DFT results

Within r2SCAN, Si$_\text{Hf}$-V$_\text{O}$ in m-hafnia (at the O site with 3 Hf neighbors (average distance 2.08 Å), spin moment 1 μB in the +1 charge state and 0 μB in the 0 charge state, with the +1 charge state in a metastable structure) (remark: one charge is never the lowest (negative U); the host also self-traps holes; such energies were too low in their lab check) is found to have a vertical luminescence energy for valence-band hole capture, initial defect charge 0 of 1.28 eV and a vertical photoionisation energy for hole release from charge state +1 of 4.00 eV.